Calculated properties

Calculations on an Al-on-Hg substitution (AlHg) in tetragonal copper tetraiodomercurate (#111) (1-in-4 replacement) with r²SCAN+D4 yield an energy of substitution of -0.08 eV.
With r2SCAN meta-GGA, we obtain for an In-on-Ga substitution (InGa) (site 2 of 2) in monoclinic Ga2Al3BAs6 (#6) (1-in-4 replacement) an energy of substitution of 0.42 eV.
With DFT (PBEsol), we obtain for a Nb-on-Mo substitution (Nb_Mo) in hexagonal VMo2CrN4 (#187) (1-in-8 replacement) an energy of substitution of -1.04 eV.
With DFT-LDA, we obtain for an Ag-on-Au substitution (AgAu) (site 4 of 5) in tetragonal MgAu14Cu (#123) (1-in-28 replacement) (remark: doubtful: it includes the strain energy of another functional's geometry) an energy of substitution of 0.08 eV.
With r2SCAN meta-GGA, we obtain for an Al-on-Ga substitution (Al_Ga) in V2GaC MAX phase (1-in-8 replacement) an energy of substitution of 0.02 eV.
With PET-OMAD-S (machine-learned potential), we obtain for an Ag-on-vanadium substitution (Ag_V) in Cu3Au-type VIr3 (1-in-8 replacement) an energy of substitution of 3.00 eV.
With PET-OMat-S+D3(BJ) (machine-learned potential), we obtain for an I-on-Se substitution (ISe) (site 2 of 3) in monoclinic Hg6SSe5 (#5) (1-in-15 replacement) an energy of substitution of -0.19 eV.
Calculations on Au substituting for Ir in SrLaIr (P21/m) (1 in 8) with vdW-DF-C09 (remark: doubtful: it includes the strain energy of another functional's geometry) yield an energy of substitution of -0.35 eV.
With PET-OMat-S (machine-learned potential), we obtain for a Ti-on-Ir substitution (TiIr) in D019 MoIr3 (1-in-18 replacement) an energy of substitution of -0.78 eV.
With BEEF-vdW, we obtain for Sc substituting for Ni in L12 MnNi3 (Pm-3m) (1 in 24) (remark: doubtful: it includes the strain energy of another functional's geometry) an energy of substitution of -0.41 eV.
Calculations on a Zn-on-Si substitution (ZnSi) (9-fold site) in rhombohedral ScRh3Si7 (#167) (1-in-28 replacement) with rev-vdW-DF2 (remark: doubtful: it includes the strain energy of another functional's geometry) yield an energy of substitution of 0.15 eV.
With r²SCAN+rVV10, we obtain for a Ni-on-Au substitution (NiAu) in trigonal AcAuAsH (#156) (1-in-8 replacement) (remark: doubtful) an energy of substitution of -0.49 eV.
With PET-OMat-S (machine-learned potential), we obtain for S substituting for As (site 3 of 3) in In8P4As3Sb (P3m1) (1 in 9) an energy of substitution of -0.37 eV.
With SevenNet-0 (machine-learned potential), we obtain for a Pd-on-Ni substitution (PdNi) (next to 6 Fe and 6 Ni) in trigonal Fe2Ni7 (#162) (1-in-21 replacement) an energy of substitution of 0.11 eV.
Calculations on Sc on a lattice site (ScRh) in face-centered cubic elemental rhodium (1-in-27 replacement) with rev-vdW-DF2 (remark: doubtful: it includes the strain energy of another functional's geometry) yield an energy of substitution of -2.10 eV.
With DFT (PBEsol), we obtain for Gd substituting for Ti in tetragonal SrTiO3 (I4/mcm) (1 in 8) an energy of substitution of 3.33 eV.
Calculations on a Pb-on-Ga substitution (PbGa) in hexagonal SrAg3Ga2 (#191) (1-in-12 replacement) with r²SCAN+SOC (remark: doubtful: it includes the strain energy of another functional's geometry) yield an energy of substitution of 0.58 eV.
With PET-OMAD-S (machine-learned potential), we obtain for an Al-on-Si substitution (AlSi) (site 1 of 3) in orthorhombic Sr2Pt3GaSi4 (#21) (1-in-12 replacement) an energy of substitution of -0.08 eV.
With DFT (PBEsol), we obtain for a Ti-on-Ag substitution (TiAg) in chalcopyrite silver indium disulfide (1-in-8 replacement) an energy of substitution of -0.30 eV.
With rVV10, we obtain for Te substituting for Se in β-InSe (P63/mmc) (1 in 16) an energy of substitution of 0.47 eV.
With SevenNet-0+D3(BJ) (machine-learned potential), we obtain for P substituting for S (site 4 of 4) in W3MoS4Se2Te2 (P3m1) (1 in 16) an energy of substitution of 0.95 eV.
Calculations on a Zn-on-Al substitution (ZnAl) in monoclinic Cu2Al2S3Se (#5) (1-in-8 replacement) with PET-OMat-S+D3(BJ) (machine-learned potential) yield an energy of substitution of 0.93 eV.
Calculations on Sb substituting for S in zinc-blende BeS (F-43m) (1 in 27) with DFT-LDA (remark: doubtful: it includes the strain energy of another functional's geometry) yield an energy of substitution of 4.91 eV.
With MS-PBEl, we obtain for W substituting for Mo in Mo6BiSe8 (R-3) (1 in 12) (remark: doubtful: it includes the strain energy of another functional's geometry) an energy of substitution of 0.56 eV.
Calculations on a Hg-on-In substitution (HgIn) (16-fold site) in rhombohedral In6Al7 (#166) (1-in-24 replacement) with HSE06 hybrid DFT (remark: doubtful) yield an energy of substitution of 0.17 eV.
Calculations on Na substituting for Ni in NiSi2 (Fm-3m) (1 in 8) with r²SCAN+rVV10 yield an energy of substitution of 5.11 eV.
Calculations on a Pd-on-Rh substitution (Pd_Rh) in tetragonal V4Rh4Co (#139) (1-in-12 replacement) with r²SCAN+SOC (remark: doubtful: it includes the strain energy of another functional's geometry) yield an energy of substitution of 0.61 eV.
Calculations on a Bi-on-Nb substitution (BiNb) in ferroelectric lithium metaniobate (1-in-8 replacement) with BLYP (remark: doubtful: it includes the strain energy of another functional's geometry) yield an energy of substitution of 7.92 eV.
Calculations on a Zr-on-La substitution (ZrLa) in tetragonal Ba3Mg4La (#123) (1-in-4 replacement) with BLYP (remark: doubtful: it includes the strain energy of another functional's geometry) yield an energy of substitution of 1.50 eV.
Calculations on a Ca-on-Y substitution (CaY) in C15 YCo2 (1-in-8 replacement) with r2SCAN meta-GGA yield an energy of substitution of 0.83 eV.
With DFT (PBEsol), we obtain for an O-on-C substitution (OC) in titanium aluminium carbide 312 MAX phase (1-in-16 replacement) an energy of substitution of -3.90 eV.
With r²SCAN+SOC, we obtain for a Ti-on-Mo substitution (TiMo) in trigonal molybdenum mononitride (#156) (1-in-18 replacement) (remark: doubtful: it includes the strain energy of another functional's geometry) an energy of substitution of -3.59 eV.